Computed values

WC gives W₂Mo₂Se₇Te [#156] (-4.5% biaxial strain in the (0001) plane, other dimensions held) a computed smallest direct gap of 0.924 eV.
DFT-PBEsol predicts that Sc2Ti2O7 [C2/m] (+1.5% uniaxial strain along [100], other dimensions held) has a computed smallest direct gap of 3.846 eV.
AM05 predicts that Pb₃HfZr₂Se₉ [#156] (at 4 GPa) (remark: doubtful: the gap is so narrow that the bands may be crossed or inverted) has a computed smallest direct gap of 0.272 eV.
PBE0@PBE predicts that beta-germanium nitride [#176] (+1% biaxial strain in the (0001) plane) has a computed smallest direct gap of 3.635 eV.
DFT-PBEsol gives Ga4PAs2Sb [Pmm2] a computed smallest direct gap of 0.210 eV.
DFT-PBE predicts that ZrSi₄GeN₈ [#82] (-1.6% biaxial strain in the (001) plane) has a computed smallest direct gap of 2.416 eV.
revPBE gives Sc2YN3 [I4/mmm] (remark: doubtful: the gap is so narrow that the bands may be crossed or inverted) a computed smallest direct gap of 0.334 eV.
DFT-PBEsol predicts that LiAg₃Cl₄ [#12] (+3% biaxial strain in the (001) plane, other dimensions held) has a computed smallest direct gap of 1.212 eV.